compound	symmetry	case	functional	remark	result
tetragonal Zr3SiO8	I-42m	-	r2SCANh	-	optical dielectric constant 4.41; lowest Γ-point optical vibrational wavenumber 132 cm^-1; highest phonon frequency at Γ with the non-analytical term correction 941 cm^-1
rhombohedral ScFeCo2	R-3m	(0001) surface plane	r2SCAN meta-GGA	-	workfunction 3.14 eV
trigonal Mg3Ni4Al2	P-3m1	(0001) surface plane	r2SCAN meta-GGA	-	specific surface energy 0.91 J m-2
rhombohedral Ni2FeSbO6	R3	-	r2SCAN+U	-	mass per unit volume 6.16 g/cm³; energy above the lowest-energy combination of other phases 23 meV atom⁻¹
monoclinic NiPtGe2	P21/m	(101) surface plane, nonmagnetic calculation	r2SCAN meta-GGA	-	workfunction 4.98 eV
orthorhombic MnIr6Ga5	Immm	-	r2SCAN meta-GGA	the magnetic order is undecided	largest site-resolved magnetic moment 3.93 μ_B; volume magnetization μ0M 0.00 T; Fermi-level spin polarization magnitude 0.00 %; energy by which FM order is favored over the best competing order -3 meV per magnetic atom
rhombohedral SnSb2Te4	R-3m	(0001) surface plane	r2SCAN+rVV10	-	IP 5.07 eV
orthorhombic HgCd3O4	Pmn21	-	HSE06 hybrid DFT	-	calculated band gap 0.60 eV
orthorhombic Ir2InB2	Cmmm	(061) surface plane	r2SCAN meta-GGA	perhaps lowered by a distortion	specific surface energy 0.00 J m-2
monoclinic Mg2Cd2Te3Se	Cm	-	r2SCAN+rVV10	-	volume 32.0 A^3/atom
monoclinic Tm2Sc3S6	C2/m	-	r2SCAN meta-GGA	-	minimum eigenvalue of the electron-phonon resistivity tensor ρe-ph at 300 K 23.78 μΩ·cm
orthorhombic CuPtSbS3	P212121	-	r2SCAN+rVV10	-	shear elastic modulus 29 GPa; modulus of elasticity in tension 77 GPa